| formula | space group | system | method | remark | result |
|---|---|---|---|---|---|
| Li6SbAs | P-6m2 | 1 + 1 superlattice | BEEF-vdW | - | mean electron mass 0.29 m_e |
| TaGe | I41md | - | HSE06 | without LO-TO splitting | top optical phonon 262 cm-1 |
| CoNi₅ | P6̄m2, hexagonal | - | PBEsol+DMFT | - | largest lasting moment of a d shell in the paramagnet 1.003 μB; largest instantaneous moment of a d shell 1.683 μB; mass enhancement of the quasiparticles 2.309 |
| Ba₂LaBiO₆ | R3̄, rhombohedral | - | TM | - | volume 17.1 Å³/atom |